| Compound | System | Functional | Remark | Principal ⁶⁹Ga hyperfine value (smallest in size) [MHz] | Principal ⁶⁹Ga hyperfine value (middle in size) [MHz] | Principal ⁶⁹Ga hyperfine value (largest in size) [MHz] |
|---|---|---|---|---|---|---|
| wurtzite GaN | Li_Ga-Fe_Ga, charge -1, spin 3, about Cs symmetry, nucleus: Ga with 4 N at 1.94 to 1.95 Å, 3.21 Å from the atom with the most spin, mean of 2 alike | HSE06 | a state with opposed spins is lower; not HSE06's ground state; the isotropic part lacks core polarization | 4.44 | 5.08 | 6.82 |